[HSE06 ΔSCF on r2SCAN+rVV10 geometries] silanol-terminated SiO2 (α-cristobalite, (101) face) with 4.9 single ≡Si–OH sites per nm², surface O atom (bonded to Si, and to Sb of the adsorbate; 0.3 Å below the adsorbate-free surface's top heavy atom) beside the adsorbed product of the step O-Sb(OEt)2* + H2O → O-Sb(OH)(OEt)* + EtOH (earlier: Sb(OEt)3 binds at O-H and loses OEt as EtOH), coverage 0.61 per nm² (remark: its lab check passed, but had no case like this; the product may have lower forms; less sure, as electrons probably drifted into a level that the hole pulls down): O 1s core-level binding energy (CLBE, from the surface's pre-adsorption vacuum level, aligned to one measured peak) = 537.25 eV, O 1s chemical shift referenced to the substrate's own O 1s line = -0.70 eV